With r2SCAN on r2SCAN+rVV10 geometries, we obtain for a surface W atom (bonded to 2 O and 10 W, and to Cl of the adsorbate; 1.1 Å below the adsorbate-free surface's top heavy atom) beside reacted HfCl4 (split into Cl3Hf (on O and W) and Cl (on W)) on p(2×1)-O/W(110) (0.5 ML, threefold hollow) (coverage = 0.88/nm2) (remark: other products may be lower) a ground-state QTAIM charge of W of 0.70 e and a W Bader charge (core-hole state, incl. hole charge) of 0.17 e.